Simulation summary

- H2O on unpassivated RuO2(110), coverage 0.85 per nm², intact: r2SCAN+rVV10 (remark: the slab's magnetism is unchecked; the slab's magnetism is probably much exaggerated) adsorbate charge state from Bader charge analysis (net charge, electron gain negative) 0.10 e, change in work function on adsorption (ΔΦ) -0.37 eV, adsorbate spin magnetic moment from Hirshfeld partitioning (absolute value) 0.00 μB
- CNH2 adsorbed on Cu(111): rev-vdW-DF2 sum of net atomic Bader charges over the adsorbate -0.26 e, work function change upon adsorption at one adsorbate per 0.9 nm² -1.03 eV, highest-frequency harmonic mode of the adsorbate 3461 cm⁻¹
- XeF2 on the 2×1 reconstructed Si(100) surface terminated by one H per dimer atom, coverage 0.85 per nm², intact: r2SCAN+rVV10 (remark: at best metastable, as a reacted form is lower in r2SCAN+rVV10) adsorbate charge state from Bader charge analysis (net charge, electron gain negative) -0.03 e, adsorption-induced vacuum level shift -0.01 eV
- Ru(dmpd)2 adsorbed on Ru(0001) precovered with 7.5 O per nm², 1.59 nm² cell, dmpd: 2,4-dimethylpentadienyl: rev-vdW-DF2 sum of net atomic Bader charges over the adsorbate 0.53 e, ΔΦ_ads -1.99 eV, highest-frequency harmonic mode of the adsorbate 3135 cm⁻¹
- CHC(O)CHC/Mo(110) adsorption system: rev-vdW-DF2 sum of net atomic Bader charges over the adsorbate -2.15 e, work function change upon adsorption at one adsorbate per 1.12 nm² -0.12 eV, highest-frequency harmonic mode of the adsorbate 2998 cm⁻¹
- WHBr/W(110) adsorption system: rev-vdW-DF2 sum of net atomic Bader charges over the adsorbate -0.59 e, work function change upon adsorption at one adsorbate per 1.14 nm² -0.30 eV, highest-frequency harmonic mode of the adsorbate 1459 cm⁻¹
- O3 adsorbed on Rh(111) precovered with 6.0 Cl per nm², 1.01 nm² cell: rev-vdW-DF2 (remark: an adsorbed state may be short-lived; it may split as it lands) sum of net atomic Bader charges over the adsorbate -0.75 e, ΔΦ_ads 0.41 eV, highest-frequency harmonic mode of the adsorbate 787 cm⁻¹
- tris(N,N'-diisopropylformamidinato)indium adsorbed on α-cristobalite SiO2(101) with 4.9 single silanols per nm², coverage 0.61 per nm², intact: r2SCAN+rVV10 adsorbate charge state from Bader charge analysis (net charge, electron gain negative) 0.08 e, adsorption-induced vacuum level shift -0.57 eV
- CH3NH(ads) on hex. MoSi2(10-11) (Si-term.): rev-vdW-DF2 sum of net atomic Bader charges over the adsorbate -0.68 e, work function change upon adsorption at one adsorbate per 1.07 nm² -0.57 eV, highest-frequency harmonic mode of the adsorbate 3248 cm⁻¹
- SiCl4 on hydroxyl-covered monoclinic HfO2 (-111) with μ1-OH, bridging OH and H2O densities of 2.3, 2.3 and 2.3 nm⁻², respectively, coverage 0.76 per nm², intact: r2SCAN+rVV10 (remark: at best metastable, as a reacted form is lower in r2SCAN+rVV10; a bond of the surface opens) adsorbate charge state from Bader charge analysis (net charge, electron gain negative) 0.04 e, adsorption-induced vacuum level shift 0.95 eV
- EtCp adsorbed on Si-terminated IrSi(011) (axes b < a < c): rev-vdW-DF2 sum of net atomic Bader charges over the adsorbate -1.13 e, work function change upon adsorption at one adsorbate per 1.57 nm² -0.33 eV, highest-frequency harmonic mode of the adsorbate 3097 cm⁻¹
- clean Si0.5Ge0.5(100)-p(2×2) with buckled dimers and adsorbed H2S, coverage 0.82 per nm², intact: r2SCAN+rVV10 (remark: one random arrangement of the alloy; at best metastable, as a reacted form is lower in r2SCAN+rVV10) adsorbate charge state from Bader charge analysis (net charge, electron gain negative) -0.01 e, adsorption-induced vacuum level shift -0.41 eV
- AlMe3 adsorbed on InP(100)-(2×2), ending in P dimers with one H each, coverage 0.72 per nm², intact: r2SCAN+rVV10 (remark: at best metastable, as a reacted form is lower in r2SCAN+rVV10) adsorbate charge state from Bader charge analysis (net charge, electron gain negative) -0.02 e, adsorption-induced vacuum level shift 0.40 eV
- trifluoroacetylacetone (enol) adsorbed on a free monolayer of MoS2, coverage 0.72 per nm², intact: r2SCAN+rVV10 adsorbate charge state from Bader charge analysis (net charge, electron gain negative) -0.03 e, adsorption-induced vacuum level shift -0.10 eV
- Ni(CH2CHCH2)(ads) on NiSi2(111) with Si termination: rev-vdW-DF2 sum of net atomic Bader charges over the adsorbate -0.72 e, work function change upon adsorption at one adsorbate per 1.15 nm² -0.44 eV, highest-frequency harmonic mode of the adsorbate 3126 cm⁻¹
- TiBr2 on the γ-TiAl(110) surface terminated by Al: rev-vdW-DF2 sum of net atomic Bader charges over the adsorbate -0.40 e, work function change upon adsorption at one adsorbate per 1.37 nm² 0.18 eV, highest-frequency harmonic mode of the adsorbate 297 cm⁻¹
- atomic F on AlN(0001) with OH on 75% and H2O on 25% of the top Al atoms, coverage 1.00 per nm²: r2SCAN+rVV10 (remark: the slab has an unscreened polarization field; the surface is metastable, as it has a lower form; a bond of the surface opens) adsorbate charge state from Bader charge analysis (net charge, electron gain negative) -0.90 e, adsorption-induced vacuum level shift -0.02 eV, adsorbate spin magnetic moment from Hirshfeld partitioning (absolute value) 0.00 μB
- Al(acac) adsorbed on Al-terminated θ-CuAl2(001), acac: acetylacetonate: rev-vdW-DF2 (remark: the surface itself rearranges) sum of net atomic Bader charges over the adsorbate -1.74 e, work function change upon adsorption at one adsorbate per 1.46 nm² -0.43 eV, highest-frequency harmonic mode of the adsorbate 3064 cm⁻¹
- CH2CHCHC(ads) on Mo3Si(110) with Si termination: rev-vdW-DF2 sum of net atomic Bader charges over the adsorbate -1.74 e, work function change upon adsorption at one adsorbate per 1.35 nm² -0.27 eV, highest-frequency harmonic mode of the adsorbate 3058 cm⁻¹
- CF2 on wurtzite ZnO(0001) hydroxylated with 5.6 bridging OH per square nanometre, coverage 0.92 per nm², intact: r2SCAN+rVV10 (remark: the slab has an unscreened polarization field; at best metastable, as a reacted form is lower in r2SCAN+rVV10; a bond of the surface opens) adsorbate charge state from Bader charge analysis (net charge, electron gain negative) -0.07 e, adsorption-induced vacuum level shift 0.65 eV
- CH adsorbed on Ni/Si-terminated NiSi(111): rev-vdW-DF2 sum of net atomic Bader charges over the adsorbate -1.69 e, work function change upon adsorption at one adsorbate per 1.16 nm² -0.14 eV, highest-frequency harmonic mode of the adsorbate 3003 cm⁻¹
- CH3C adsorbed at the (011) face of PtSi with Si termination (axis convention b < a < c): rev-vdW-DF2 (remark: the surface itself rearranges) sum of net atomic Bader charges over the adsorbate -1.29 e, work function change upon adsorption at one adsorbate per 1.58 nm² -0.26 eV, highest-frequency harmonic mode of the adsorbate 2976 cm⁻¹
- Ir(Me-amd)(CO) adsorbed on Ir(111), Me-amd: N,N'-dimethylacetamidinate: rev-vdW-DF2 sum of net atomic Bader charges over the adsorbate -0.29 e, work function change upon adsorption at one adsorbate per 1.03 nm² -1.54 eV, highest-frequency harmonic mode of the adsorbate 3058 cm⁻¹
- TiBr4/CoSi2(111) adsorption system, bare substrate with Si-Co-Si trilayer termination, coverage 0.91 per nm², intact: r2SCAN+rVV10 (remark: partly dissociated, with a bond stretched by over 18%; at best metastable, as a reacted form is lower in r2SCAN+rVV10) adsorbate charge state from Bader charge analysis (net charge, electron gain negative) -0.39 e, change in work function on adsorption (ΔΦ) -0.24 eV